DFT (r2SCAN) gives Cu₂KSb₂ (C2/m, monoclinic) a density ρ of 5.94 g/cm^3, an energy above the convex hull of competing phases of 13 meV/atom, a cohesive energy Ec of 2.97 eV/atom and a density of states at the Fermi level of 0.26 per eV per atom. DFT (r2SCAN) gives Mg₅Ca (P6̄2m, hexagonal) an incompressibility of 27 GPa.